First-principles data

Formula, Symmetry, System, lab value, Functional, Remark, WF [eV]
NiCu2 (111) surface, Fm-3m, 15.9 Å thin film, -, HSE06 hybrid DFT, -, 5.05
FeB-type titanium monosilicide (100) surface, -, 6.5 Å thin film, -, DFT (PBE), doubtful, 2.97
MgNiTe4, P21/c, "(001) surface, 13.4 Å film", -, DFT (PBEsol), -, 4.53
hcp Ir, P63/mmc, "(10-10) surface, 11.8 Å film", Ir (Fm-3m): work function 5.6 eV, r2SCAN meta-GGA, -, 5.54
PdAuSn2, P-3m1, "(10-10) surface, 11.0 Å film", -, r2SCAN meta-GGA, -, 4.35
SiC (silicon carbide), P3m1, "(11-20) slab, 7.7 Å thin film", "SiC (4H, P63mc): work function 4.5 eV", DFT (PBEsol), -, 5.01
Tl3Pb (0001) surface, P63/mmc, 11.2 Å thin film, -, rev-vdW-DF2, -, 3.95
PbTe (lead telluride), -, "film with its surfaces parallel to the (001) planes, around 10 angstroms thick, outermost lead swapped out for cadmium", -, DFT (PBEsol), -, 5.25
Nb2CN (11-20) surface, P-6m2, 8.9 Å thin film, -, DFT (PBEsol), -, 4.03
IrAl3 (111) surface, Pm-3m, 11.1 Å thin film, -, revPBE, -, 4.53
Ti2NO (11-20) surface, R-3m, 9.0 Å thin film, -, DFT (PBEsol), -, 3.10
WSe2 (tungsten diselenide), -, "W-site Nb in a sheet, 25% Nb doping", -, revPBE, -, 5.18